DFT results

| Crystal | Symmetry | Theory | Result |
|---|---|---|---|
| anti-Ruddlesden-Popper Sr₄Sb₂O | I4/mmm | r2SCAN+rVV10 | mass per unit volume 4.78 g/cm3; energy relative to competing phases -77 meV/atom; cohesive energy (E_coh) 4.15 eV/atom |
| niobium aluminum carbide Nb₃AlC₂ | P6₃/mmc | r²SCAN | mass per unit volume 6.79 g/cm3; energy relative to competing phases 0 meV/atom; cohesive energy (E_coh) 6.99 eV/atom; DOS at EF 0.24 per eV per atom |
| titanium tantalum selenide TiTaSe | P4/nmm | r2SCAN+rVV10 | mass per unit volume 9.21 g/cm3; energy relative to competing phases 20 meV/atom; cohesive energy (E_coh) 6.18 eV/atom; DOS at EF 0.55 per eV per atom |
| GaCr4Te8 | F-43m | r²SCAN | mass per unit volume 5.97 g/cm3; energy relative to competing phases 6 meV/atom; cohesive energy (E_coh) 3.12 eV/atom; DOS at EF 0.38 per eV per atom |